1. 4H-SiC, Ag at the Si position, hexagonal Si site, spin moment 2 μB in charge state +1 and 3 μB in charge state 0: HISS ΔQ (+1/0) 0.68 amu^½ Å, maximum atomic displacement between charge states +1 and 0 0.05 Å
2. w-AlN, Sn at the Al position, total magnetic moment 1 μB for q = 0 and 0 μB for q = -1: DFT-HSE06 (remark: one charge is never the lowest (negative U)) ΔQ (0/-1) 3.56 amu^½ Å, maximum atomic displacement between charge states 0 and -1 0.61 Å
3. monoclinic HfO<sub>2</sub> in P2<sub>1</sub>/c, no. 14, Ir at the Hf position, M<sub>tot</sub> = 3 μ_B at q = +2, M<sub>tot</sub> = 2 μ_B at q = +1, metastable state at q = +1: HISS (remark: the spin is unsure) ΔQ (+2/+1) 1.98 amu^½ Å, maximum atomic displacement between charge states +2 and +1 0.15 Å
4. zinc-blende GaAs in F-43m, Pt on Ga's site, net spin 0 μB at charge -1 and 1 μB at charge -2: DFT-HSE06 (remark: the spin is unsure) ΔQ (-1/-2) 5.35 amu^½ Å, maximum atomic displacement between charge states -1 and -2 0.20 Å
5. alpha-quartz SiO<sub>2</sub> in P3<sub>2</sub>21, no. 154, Fe interstitial, M<sub>tot</sub> = 3 μ_B at q = +1, M<sub>tot</sub> = 4 μ_B at q = 0, metastable state at q = +1: DD-r2SCAN ΔQ (+1/0) 14.66 amu^½ Å, maximum atomic displacement between charge states +1 and 0 1.53 Å
6. α-Ge, substitutional Co impurity, total magnetic moment 0 μB for q = +1 and 1 μB for q = 0: DFT-r2SCAN (remark: may be a broken-symmetry spin state; one charge would lose its carrier to a band; this level is far from its measurements) ΔQ (+1/0) 0.66 amu^½ Å, maximum atomic displacement between charge states +1 and 0 0.02 Å
7. β-Si<sub>3</sub>N<sub>4</sub>, Hg at the Si position, total magnetic moment 1 μB for q = -1 and 0 μB for q = -2: DFT-r2SCAN ΔQ (-1/-2) 0.76 amu^½ Å, maximum atomic displacement between charge states -1 and -2 0.07 Å
8. bixbyite In<sub>2</sub>O<sub>3</sub> in Ia-3, no. 206, Cr at the In position, 6-coordinate In site, mean In–O bond length 2.19 Å, spin-only moments 2 μB (charge +1) and 3 μB (charge 0), charge 0 in a higher-lying local minimum: DFT-r2SCAN ΔQ (+1/0) 1.78 amu^½ Å, maximum atomic displacement between charge states +1 and 0 0.17 Å